With PBEsol, we obtain for MnO in Cm (at 8 GPa) (remark: doubtful: it relaxed to a cell whose proportions differ from the given one's by over 8%) a magnetization M of 0.00 μB per atom.